| Compound | Space group | System | Method | Remark | γ_surf [J/m2] | experiment |
|---|---|---|---|---|---|---|
| PdGa3(NO2)4(NO3)16 | C2 | (11-2) face | r²SCAN+rVV10 | perhaps lowered by a distortion | 0.26 | - |
| Y6InSi2 | Immm | (211) face | r2SCAN | - | 1.20 | - |
| Na2Pb2S3 | R-3m | (01-12) face | r²SCAN+rVV10 | - | 0.42 | - |
| B20 cobalt monogermanide | P213 | (210) face, no spin | r2SCAN | - | 1.45 | - |
| CuAl5 | P4/mmm | (102) face | r²SCAN+rVV10 | - | 1.15 | - |
| Mn3Pd5Sn2 | R-3m | (01-15) surface | r2SCAN | - | 1.37 | - |
| Fe2Co5Si | Pbam | (010) face | r2SCAN | - | 2.32 | - |
| HfNi4Pd | F-43m | (111) surface, no spin | PBEsol | - | 2.46 | - |
| LaPdBi | F-43m | (110) face | r2SCAN | - | 0.96 | - |
| CaZnBi2 | P4/nmm | (102) face | r2SCAN | - | 0.35 | - |
| Fe4AlGe | C2/m | (001) face | r2SCAN | - | 1.62 | - |
| β-elemental tantalum | P42/mnm | (221) face | PBEsol | - | 2.92 | Ta (Im-3m): mean surface energy 2.5 J/m² (solid at melting point) |
| Fe5CoGa2 | Pbam | (041) face | r2SCAN | - | 1.92 | - |
| AlB15As8P8 | C2 | (010) face | r2SCAN | - | 1.70 | - |
| GeSiTe3 | P-31m | (10-13) face | r2SCAN | - | 0.11 | - |
| lead bromoiodide | Pnma | (100) face | r²SCAN+rVV10 | - | 0.23 | - |
| AgSn2As3 | Cc | (001) face | RPBE | - | 0.40 | - |
| V6FeNi | Pm-3 | (111) face | r2SCAN | - | 2.97 | - |
| In2BiSb | I-42d | (001) face | r²SCAN+rVV10 | - | 0.57 | - |
| Cu2HgSiTe2Se2 | Fmm2 | (113) surface | r²SCAN+rVV10 | - | 0.48 | - |
| La2IrPd3Ge4 | P4mm | (113) face | r2SCAN | - | 1.19 | - |
| Na6CuGe2 | R-3m | (01-12) face | r2SCAN | - | 0.38 | - |
| Al4SnBi2Te | I-42m | (116) face | r²SCAN+rVV10 | - | 0.69 | - |
| Ca2Au3Ga5 | Ibam | (021) surface | r2SCAN | - | 0.94 | - |
| IrZn4 | I4/m | (211) face | r2SCAN | - | 1.27 | - |
| Hf3Cd3O | Fd-3m | (311) surface | r²SCAN+rVV10 | - | 1.54 | - |
| Nb3Ni3Ga2 | Cmcm | (113) face, no spin | r2SCAN | - | 2.05 | - |
| Fe5Ni | Cmmm | (151) face | r2SCAN | - | 2.57 | - |
| Er2Zr3Sn4 | P63/mcm | (10-12) face | r2SCAN | - | 1.17 | - |
| RbGd2CuTe4 | Cmcm | (001) face | r²SCAN+rVV10 | - | 0.46 | - |
| SrSmGa3O7 | Cmm2 | (131) face | r2SCAN | - | 1.13 | - |
| Tl3ZnCl5 | I4/mcm | (110) face | r2SCAN | - | 0.17 | - |